First-principles data

bare AlN(10-10), surface Al atom (bonded to 3 N, and to O of the adsorbate; level with the adsorbate-free surface's top heavy atom; Al-N 1.79 to 1.87 Å, Al-adsorbate O 2.02 Å; one of 2 alike) beside reacted dicobalt hexacarbonyl tert-butylacetylene (rearranged), coverage 0.59 per nm² by r2SCAN ΔSCF on r2SCAN+rVV10 geometries (remark: its lab check passed, but had no case like this; its calibration, in a metal, may not carry over; other products may be lower) => core-level Al 2p3/2 binding energy (from the vacuum level of the adsorbate-free surface, calibrated to one measured line) 78.27 eV
a-InGaZnO (In:Ga:Zn = 3:2:1), O atom (bonded to 2 In and 1 Ga; 3.06 Å from the defect) at interstitial H (charge -1; as H on metal; nearest metals In at 1.8 Å, Ga at 2.4 Å, Ga at 2.9 Å, In at 2.9 Å and Zn at 3.0 Å) by HSE06 on r2SCAN geometries (remark: such values missed their lab check; a learned potential made the glass; usually not the lowest form at this charge) => quadrupole coupling C_Q of ¹⁷O 4.96 MHz
amorphous In-Ga-Zn oxide (In:Ga:Zn = 3:1:1), metal with a share of the trapped electrons at interstitial H (charge -1; with two electrons trapped on metals) by HSE06 on r2SCAN geometries (remark: such values missed their lab check; a learned potential made the glass; most sites may ionize in a larger cell; most sites include a lasting rearrangement of the glass; most sites are probably less stable than at charge +1) => size of the quadrupole coupling C_Q of ⁷¹Ga (mean over 9 sites where that is Ga) 23.3 MHz, size of the quadrupole coupling C_Q of ⁷¹Ga (lowest of 9 sites where that is Ga) 11.5 MHz, size of the quadrupole coupling C_Q of ⁷¹Ga (highest of 9 sites where that is Ga) 40.8 MHz, scatter (1σ) of the size of the quadrupole coupling C_Q of ⁷¹Ga (over 9 sites where that is Ga) 10.3 MHz
Ru (ruthenium metal) (P6<sub>3</sub>/mmc, #194), sulfur atoms randomly occupying ruthenium lattice sites, 6.2 per 100 lattice sites by GGA-PBEsol => density of states at the Fermi level 0.86 states/(eV atom)
Ag segregant at the N-terminated Mo(110)/TiN(111) coincidence interface, one solute atom per 0.98 nm², matched at 14:13 surface cells, rotated by 0.8°, TiN strained by 0.2% and -2.7% by r²SCAN (remark: not checked against measurements; an idealized interface, with no sites tried inside the TiN; the fracture surfaces are metastable) => free-surface segregation energy from a substitutional site in bulk Mo (negative if bound) (solute on the Mo fracture surface) -2.38 eV
LiNbO3-type lithium tantalate, interstitial Pd, with the pure elements as reservoirs by HSE (remark: a lower state may be missing; the guest may have taken a host atom's site; a hybrid suits this metal reservoir poorly; not checked against measurements) => formation energy with Fermi level in mid gap 2.21 eV, most stable charge with Fermi level in mid gap 2 e, formation energy with Fermi level at valence band top (charge +4) -7.82 eV, formation energy with Fermi level at valence band top (charge +3) -5.54 eV, formation energy with Fermi level at valence band top (charge +2) -3.22 eV, formation energy with Fermi level at valence band top (charge +1) 0.13 eV
polar orthorhombic (Pca21) HfO2 with Y on 12.5% of the cation sites and compensating vacancies on 3.12% of the O sites, (001) film at +2% biaxial strain, one quasi-random Hf28Y4O62 cell, uniform polarization reversal with the polar and spacer layers swapping roles by HSE06 on r2SCAN+rVV10 geometries (remark: not checked against measurements) => switching barrier 40.8 meV per formula unit
alpha-Al2O3 (R-3c), N on O's site next to Zn on Al's site, charge 0, spin 1, about C1 symmetry, nucleus: O with 4 Al at 1.86 to 1.99 Å, 2.61 Å from the atom with the most spin by HSE => isotropic ¹⁷O hyperfine coupling a -5.82 MHz, axial ¹⁷O hyperfine coupling b (A∥ = a + 2b) -4.41 MHz, quadrupole coupling eQVzz/h of ¹⁷O 2.03 MHz, field-gradient asymmetry η 0.41, net spin on the atom (in its Voronoi cell) 0.046 electrons, net s spin on the atom (in its PAW sphere) 0.002 electrons